| crystal | symmetry | case | method | remark | result |
|---|---|---|---|---|---|
| NH3 adsorbed on Ir(211) precovered with 1.6 (EtCp) per nm² | - | 1.82 nm² cell | optB88-vdW//rev-vdW-DF2 | the same calculation in rev-vdW-DF2 missed its lab check on clean surfaces | adsorption energy (negative if bound) -1.12 eV |
| SiIOC(CH3)(CHC(CH3)(O)) adsorbed on Ni/Si-terminated NiSi(010) (axes b < a < c) | - | - | optB88-vdW//rev-vdW-DF2 | the same calculation in rev-vdW-DF2 missed its lab check | formation energy (against CH4(g), H2O(g), SiH4(g), HI(g) and H2(g)) 0.86 eV |
| a 6-atom Sn cluster on a free monolayer of MoS2, with one top S in 16 missing | - | unreacted with the surface | PBEsol | the same calculation in r2SCAN+rVV10 missed its lab check; the flat form isn't level | energy of the heaped or upright form less the flat-lying form -0.99 eV |
| zinc-blende SiGe | F-43m | Fe on Si's site, an ordered alloy, charge 0, spin 2, about C3v symmetry, nucleus: Si with 4 Ge at 2.39 to 2.40 Å, 7.86 Å from the atom with the most spin, mean of 6 alike | DD-PBE0 on HSE06 geometries | the isotropic part lacks core polarization | isotropic ²⁹Si hyperfine coupling a -1.31 MHz; axial ²⁹Si hyperfine coupling b (A∥ = a + 2b) -0.35 MHz |
| amorphous InGaZnO4 of low density (5.24 g/cm³) | - | Zn atom (neighbours O at 1.90, 1.97 and 1.98 Å; H at 1.72 Å; nearest metal Ga at 3.01 Å; 1.72 Å from the defect) at an O vacancy holding two H (charge 0; as two H on metals; the missing O was bonded to 1 In, 1 Ga and 1 Zn; nearest metals Ga at 1.7 Å, Zn at 2.0 Å, In at 2.6 Å, Zn at 3.0 Å and In at 3.6 Å) | r2SCAN | not checked against measurements; a learned potential made the glass; includes a lasting rearrangement of the glass; with the core hole its sign may differ | initial-state Zn 1s binding-energy shift (relative to its element's mean in the defect-free film) 0.18 eV; initial-state Zn 1s binding-energy shift (relative to the same atom without the defect) -0.05 eV |
| cubic Y2O3 | Ia-3 | Al on Y's site next to a vacancy of O, in its lowest form at each charge | DD-r²SCAN | its two charges lie on unlike sites or axes; not checked against measurements | transition level above valence band (+1/0) 5.34 eV; pressure coefficient of the transition level's height above the valence band (+1/0) 39 meV/GPa; pressure coefficient of the transition level's depth below the conduction band (+1/0) -9 meV/GPa |
| the aqueous cleavage of the Si-O bond of Si(CH2OH)(OH)2-OSiH3 (a cluster model of a low-k film or a silane's monolayer) by water | - | 3 further explicit waters, in pure water, associative path | PBE0-D3(BJ)/SMD//B3LYP-D4 | this method missed its lab check; in ωB97M-V/SMD it lies below a neighboring minimum, so is no barrier from that side | Gibbs energy of the first transition state relative to the separated reactants (Si-O forms and 2 H transfers, 25 °C) 69.7 kJ/mol; Gibbs energy of the second transition state relative to the separated reactants (Si-O breaks and H transfer, 25 °C) 73.1 kJ/mol |
| rock-salt MgO | - | complex formed by a Ti substitutional on Mg and a vacant Mg site, charge -1, spin 1/2, about Cs symmetry, nucleus: O with 1 Ti at 2.10 Å and 5 Mg at 2.11 to 2.12 Å, 2.1 Å from the atom with the most spin, mean of 2 alike | r²SCAN on HSE06 geometries | - | quadrupole coupling eQVzz/h of ¹⁷O 0.82 MHz; net spin on the atom (in its Voronoi cell) 0.029 electrons |
| Re | P63/mmc | F trapped at a vacancy, F next to 3 Re | r2SCAN | not checked against measurements | binding energy of interstitial F to the vacancy (positive if they attract, without zero-point energy) 3.49 eV; binding energy of interstitial F to the vacancy (positive if they attract, with zero-point energy) 3.53 eV |
| amorphous InGaZnO_x (In/Ga/Zn molar ratio 1/1/4) | - | Zn atom (bonded to 4 O at 1.92 to 1.99 Å), quenched sample no. 6, free of defects | r²SCAN with semicore states | such values missed their lab check; a learned potential made the glass | quadrupole coupling C_Q of ⁶⁷Zn 14.7 MHz |
| amorphous Ga-Zn oxide (Ga:Zn = 2:1) | - | O atom (bonded to 2 Ga and 1 Zn; 3.87 Å from the defect) at interstitial H (charge +1; as a hydroxyl; nearest metals Ga at 2.3 Å, Zn at 2.6 Å, Zn at 2.6 Å, Ga at 3.1 Å and Zn at 3.1 Å) | r2SCAN | not checked against measurements; a learned potential made the glass; without the cell's charged background, about 0.2 eV higher per unit of positive charge; with the core hole its sign may differ | initial-state O 1s binding-energy shift (relative to its element's mean in the defect-free film) 0.34 eV; initial-state O 1s binding-energy shift (relative to the same atom without the defect) 0.35 eV |
| wurtzite GaN | - | complex formed by a B substitutional on Ga and a Fe substitutional on Ga, total magnetic moment 4 μB for q = +1 and 5 μB for q = 0 | r²SCAN + one-dimensional multiphonon theory with HSE06 coupling | may be a broken-symmetry spin state; other routes probably dominate; such values missed their lab check badly, and real capture can be far faster | direct multiphonon capture cross-section at 300 K (electron capture at charge +1) 1.1e-23 cm² |
| 4H-SiC | P63mc | vanadium (V, which isn't a vacancy) on Si's site next to interstitial F, 4H polytype, charge -2, spin 1, on the hexagonal site of Si, about Cs symmetry, nucleus: C with 3 Si at 1.83 to 1.84 Å and 1 V at 2.03 Å, 2.03 Å from the atom with the most spin | DD-PBE0 on HSE06 geometries | - | isotropic ¹³C hyperfine coupling a -11.2 MHz; axial ¹³C hyperfine coupling b (A∥ = a + 2b) 1.00 MHz; net spin on the atom (in its Voronoi cell) 0.017 electrons |
| amorphous InGaZnO_x (In/Ga/Zn molar ratio 5/1/3) | - | O atom (bonded to 1 In, 1 Ga and 1 Zn; 2.73 Å from the defect) at interstitial H (charge -1; as a hydroxyl; nearest metals Ga at 2.3 Å, Zn at 2.4 Å, In at 2.7 Å, Zn at 2.8 Å and In at 2.9 Å) | r2SCAN | such values missed their lab check; a learned potential made the glass; it may ionize in a larger cell; metals trap two of the electrons, and in HSE06 such forms are almost never as stable as charge +1; includes a lasting rearrangement of the glass | quadrupole coupling C_Q of ¹⁷O 5.43 MHz; field-gradient asymmetry η 0.23 |
| all-amorphous HfO2-on-InGa3Zn2O8 stack | - | Hf atom (bonded to 6 O at 2.04 to 2.24 Å; 3.4 Å from the defect's centre; at the interface) at an O vacancy with added N (charge +3; spin moment 2 μB; 0.1 Å into the amorphous HfO2 from the interface) in a stack | PBEsol ΔSCF on HSE06 geometries | atoms' shifts narrowly missed their lab check; one small model of the interface; the mean of any spin-split line; includes a wider rearrangement of the stack; atoms move off their sites; the frozen core made Hf's shifts 21% too large in test molecules | core-level Hf 4f binding-energy shift (relative to the mean line inside the amorphous HfO2 without the defect) 0.25 eV |
| Ge(111) surface with each topmost Ge atom bonded to one H atom | - | etch step (*Ge)3GeH + NF2(g) → (*Ge)3Ge• + NHF2(g) (NF2• taking H), 1.25 nm² surface cell | transition-state theory on r²SCAN+rVV10 | this method missed its lab check on barriers; semilocal DFT tends to lower or remove radicals' barriers | log10 of the rate of crossing the barrier in s⁻¹ (from the gas at 1 Torr, per free site, 25 °C) 0.5; log10 of the rate of crossing the barrier in s⁻¹ (from the gas at 1 Torr, per free site, 250 °C) 1.5; log10 of the rate of crossing the barrier in s⁻¹ (from the gas at 1 Torr, per free site, 600 °C) 2.2; log10 of the rate constant of crossing the barrier in s⁻¹ (from the adsorbed state, 25 °C) 8.7 |
| amorphous Sc2O3 | - | one Ne atom, at one cell's lowest site, centred 2.06 Å from the nearest atom of the undisturbed glass, closest contact Ne to O 2.33 Å, at rest | r²SCAN+rVV10 | a learned potential made the glass | Bader charge of Ne -0.07 e; largest displacement of an atom of the glass 0.31 Å; strain energy of the glass 0.31 eV |
| acetylacetone (enol) adsorbed on α-quartz SiO2(0001) with 9.7 F per nm² | - | molecular adsorption, coverage 0.70 nm⁻² | HSE06-D3//r²SCAN+rVV10 | not checked against measurements | adsorption energy (negative if bound) -0.38 eV |
| hydroxylated (-111)-oriented monoclinic HfO2 surface with 2.3 × 10¹⁴ terminal and 2.3 × 10¹⁴ bridging OH per cm² | - | band of the O-H stretch of hydrogen-bonded OH bonded to two Hf (the lower in wavenumber of 2 such; one mode per cell) at the reacting site after the step O-H* + Si(nPr)Cl3 → O-Si(nPr)Cl2* + HCl, cell area 1.3 nm² | rev-vdW-DF2 | the product may have lower forms | mean length of the stretching bonds 1.004 Å |
| lanthanum-doped tetragonal ZrO2 (space group P42/nmc) with La on 12.5% of its cation sites and compensating vacancies on 3.12% of its O sites | - | in-plane lattice fixed to the polar phase's (001) plane at 0% biaxial strain, most stable orientation of this phase, one Zr28La4O62 special quasirandom structure | PBEsol | the same calculation in r2SCAN+rVV10 missed its lab check; the polar phase is strongly distorted | energy relative to the polar Pca21 film -26.6 meV per formula unit |
| an O vacancy near the interface of HfO2/SiO2 on Si0.75Ge0.25(001) strained to Si | - | 0.3 Å into the Si0.75Ge0.25 from interface 1, the upper (001) face of Si0.75Ge0.25 against SiO2, total charge 0, reaction: Si-Si + H2S → Si-SH + H-Si | HISS + transition-state theory with a kT/h prefactor | one path at one site in one model; an end point may not be fully relaxed; more than one step, with one saddle converged; not checked against measurements | log10 of the zero-point-corrected forward rate per second (at 125 °C) -12.9; log10 of the zero-point-corrected forward rate per second (at 400 °C) -2.1 |
| hexagonal MoTe2 (2H, P63/mmc) with 6.25% I occupancy of the Te site (1.6×10²¹ I atoms/cm³) | - | bulk layered, fixed cell of the undoped crystal (r2SCAN+rVV10), periodic neutral dopants, 3m site, SOC excluded | r²SCAN on r²SCAN+rVV10 geometries | not checked against measurements; another form is close in energy, and other methods may prefer it; its carriers are neither clearly free nor bound | shift of the valence band edge on doping (aligned at the host's cores) -0.063 eV; spectral weight kept by the valence band edge 93 %; share of the valence band edge on I 0.4 % |
| amorphous InGaZnO_x (In/Ga/Zn molar ratio 5/1/6) | - | O atom (of a hydroxyl; neighbours Zn at 2.06 Å (which has 4 O), Zn at 2.31 Å (5 O), In at 2.42 Å (6 O); H at 0.971 Å; 0.97 Å from the defect) at an O vacancy holding two H (charge +2; as one H on metal and a hydroxyl; the missing O was bonded to 4 Zn; nearest metals Zn at 1.9 Å, Zn at 1.9 Å, Zn at 2.0 Å, Zn at 2.0 Å and Ga at 3.6 Å) | r²SCAN ΔSCF | a learned potential made the glass; without the cell's charged background, about 0.2 eV higher per unit of positive charge | core-level O 1s binding-energy shift (relative to its element's mean in the defect-free film) 1.48 eV |
| Mo(C2H6O7P2)(H2O)4⁺ (aq) | - | octahedral, quartet, ligand bound by 2 phosphoryl O, protonated at alcohol O and phosphoryl O ×2; ligand, in any protonation state: 1-hydroxyethane-1,1-diphosphonate | ωB97M-V/SMD//B3LYP-D4 with 12 explicit outer waters | - | total intrinsic atomic orbital charge on the outer waters 0.54 e |